First-principles data

Within r²SCAN, the V₃Ga₂N₂ (0001) surface in P-6m2, #187 is found to have a vacuum work function of 4.49 eV.
Within r²SCAN, the SrAl₃ (11-24) surface in P6₃/mmc, #194 is found to have a vacuum work function of 3.28 eV.